First-principles data

Compound	Symmetry	Theory	Elastic Debye temperature θ_D [K]	experiment
Hf	Fm-3m	PBEsol	222.3	Hf (P63/mmc): Debye temperature 252 K (low-temperature value)